Calculated properties

compound & symmetry & case & functional & remark & calculated bandgap [eV] & observed \\
\hline
Ca2TiSn(SO4)6 & R3 & - & r²SCANh & - & 4.0 & - \\
Sc2SiO5 & Pnnm & - & hybrid DFT (HSE06) & - & 6.5 & - \\
LiHf2N3 & C2/m & - & DFT (r2SCAN) & - & 1.0 & - \\
ordered Ge$_{0.6875}$Si$_{0.3125}$O$_{2}$ & Cmmm, no. 65 & - & hybrid DFT (HSE06) & - & 4.6 & - \\
Ge53Te & F-43m & - & r²SCANh & - & 0.0 & - \\
Sr$_{4}$AsI$_{5}$ & P2/m, no. 10 & - & G0W0 with spin-orbit coupling & - & 3.1 & - \\
BaThSiO$_{5}$ & P2$_{1}$/c, no. 14 & - & hybrid DFT (HSE06) & - & 5.8 & - \\
ScPd$_{4}$P$_{2}$ & P4$_{2}$/mnm, no. 136 & - & DFT (r2SCAN) & - & 0.0 & - \\
LiGdHg$_{30}$Se$_{8}$S$_{24}$ & Cm, no. 8 & - & hybrid DFT (HSE06) & - & 0.6 & - \\
BaLaTe2 & R-3m & - & r²SCAN+rVV10 & - & 0.0 & - \\
MnRh$_{2}$GaAl$_{3}$ & R3m, no. 160 & - & hybrid DFT (HSE06) & - & 0.0 & - \\
ordered In$_{0.3}$Al$_{0.7}$Sb & C222, no. 21 & - & r²SCAN+rVV10 & - & 1.3 & - \\
rutile-type ZrO2 & P42/mnm & - & DD-r²SCANH with spin-orbit coupling & - & 6.0 & ZrO2 (phase not stated): band gap = 5.8 eV \\
ErCuO$_{2}$ & P6$_{3}$/mmc, no. 194 & - & hybrid DFT (HSE06) & 4f levels left out & 4.0 & - \\
PbAl$_{2}$O(BO$_{3}$)$_{2}$ & R$\bar{3}$c, no. 167 & - & DFT (r2SCAN) & - & 5.0 & - \\
Al7TiV7BO28 & P1 & - & hybrid DFT (HSE06) & - & 2.4 & - \\
Cs$_{4}$NbAlSb$_{4}$ & I222, no. 23 & - & r²SCAN+rVV10 & - & 0.3 & - \\
Sr$_{16}$Ti$_{15}$TeO$_{48}$ & R3m, no. 160 & spin polarization neglected & hybrid DFT (HSE06) & - & 1.9 & - \\
PoO$_{2}$ (polonium dioxide) & Fm$\bar{3}$m, no. 225 & - & r²SCANh & - & 2.6 & - \\
Ba$_{2}$MoO$_{5}$ & Pnma, no. 62 & - & hybrid DFT (HSE06) & - & 3.5 & - \\
AgF3 & P6122 & - & hybrid DFT (HSE06) & - & 2.1 & - \\
NaLiMgSiTe$_{4}$ & I$\bar{4}$, no. 82 & - & hybrid DFT (HSE06) & - & 2.5 & - \\
Cu$_{8}$Mo$_{3}$SO$_{19}$F & Pm, no. 6 & - & hybrid DFT (HSE06) & - & 0.6 & - \\
chrysoberyl (beryllium aluminate) & - & - & r²SCAN+U & - & 7.3 & band gap = 9.0 eV (chrysoberyl, single crystal) \\